Simulation summary

p(2×2) asymmetric-dimer reconstruction of clean Si(100), C atom (in C4H10Al; bonded to 3 H and C; one of 2 alike) of reacted AlEt3 (split into C4H10Al (on Si) and C2H5 (on Si)), adsorbate coverage of 0.85 per nm²
functional: r2SCAN+rVV10
remark: other products may be lower
bond length C-H: 1.09 Å
bond length C-C: 1.53 Å
height above the adsorbate-free surface's top heavy atom: 4.1 Å

SiO₂(101) (α-cristobalite, single SiOH: 4.9 nm⁻²), C atom (in a molecule with no bond to the surface; bonded to H and 2 C; one of 5 alike) of intact adsorbed SiPh(OMe)3, adsorbate coverage of 0.61 per nm²
functional: r2SCAN+rVV10
bond length C-H: 1.08 Å
bond length C-C: 1.39 Å
height above the adsorbate-free surface's top heavy atom: 6.6 Å

bare TiN (100) substrate, C atom (bonded to H, O and 2 C) of intact adsorbed iPrOH, adsorbate coverage of 0.86 per nm²
functional: r2SCAN+rVV10
bond length C-H: 1.10 Å
bond length C-O: 1.45 Å
bond length C-C: 1.51 Å
height above the adsorbate-free surface's top heavy atom: 3.1 Å

hydroxyl-covered monoclinic HfO₂(-111) with OH densities of 2.3 nm⁻² (terminal) and 2.3 nm⁻² (bridging), C atom (bonded to H, O and C) of intact adsorbed benzaldehyde, adsorbate coverage of 0.76 per nm²
functional: r2SCAN+rVV10
bond length C-H: 1.10 Å
bond length C-O: 1.23 Å
bond length C-C: 1.45 Å
height above the adsorbate-free surface's top heavy atom: 1.5 Å

Mo(110) slab with a p(2×1) array of O adatoms in threefold-coordinated hollows (½ monolayer), C atom (bonded to 3 H and C; one of 3 alike) of intact adsorbed tBuCOOH, adsorbate coverage of 0.89 per nm²
functional: r2SCAN+rVV10
bond length C-H: 1.09 Å
bond length C-C: 1.53 Å
height above the adsorbate-free surface's top heavy atom: 4.4 Å

clean Ru(0001), C atom (in C2H5; bonded to 2 H and C, and to 3 Ru of the surface) of the adsorbed product of the step ZnEt2 → ZnEt* + Et*, adsorbate coverage of 0.99 per nm²
functional: r2SCAN+rVV10
remark: the product may have lower forms
bond length C-H: 1.15 Å
bond length C-C: 1.54 Å
shortest bond length C-Ru (to the surface): 2.17 Å
longest bond length C-Ru (to the surface): 2.36 Å
height above the adsorbate-free surface's top heavy atom: 1.7 Å

bare RuAl(110), C atom (bonded to H, O and 2 C) of intact adsorbed iPrOH, coverage 1.00 per nm²
functional: r2SCAN+rVV10
bond length C-H: 1.10 Å
bond length C-O: 1.46 Å
bond length C-C: 1.51 Å
height above the adsorbate-free surface's top heavy atom: 3.2 Å

(0001) face of beta-Si₃N₄ bearing 6.0 NH₂ and 6.0 NH species per square nanometre, C atom (in C2H11AlHfN3; bonded to 3 H and Al; C-Al 2.00 Å) of the adsorbed product of the step Hf-N-H* + AlMe3 → Hf-N-AlMe2* + CH4 (earlier: HfCl4 binds at N-H and loses Cl as HCl, then NH3 replaces the grafted group's Cl with NH2, releasing HCl (three times)), adsorbate coverage of 0.67 per nm²
functional: r2SCAN+rVV10
remark: the product may have lower forms
bond length C-H: 1.10 Å
height above the adsorbate-free surface's top heavy atom: 2.8 Å

clean C54-TiSi₂(001), C atom (bonded to H, 2 C and Hf; one of 2 alike) of intact adsorbed HfCp(NMe2)3, adsorbate coverage of 0.64 per nm²
functional: r2SCAN+rVV10
remark: the thin slab distorts; the surface is metastable, as it has a lower form; partly dissociated, with a bond stretched by over 18%
bond length C-H: 1.08 Å
shortest bond length C-C: 1.40 Å
longest bond length C-C: 1.44 Å
bond length C-Hf: 2.54 Å
height above the adsorbate-free surface's top heavy atom: 3.6 Å

alpha-Al₂O₃ (R-3c), C–H complex (C_O–Hᵢ), C1-symmetric defect with net charge -1
functional: DFT-r2SCAN
bond length C-H (at the defect): 1.080 Å
net spin moment: 0 μB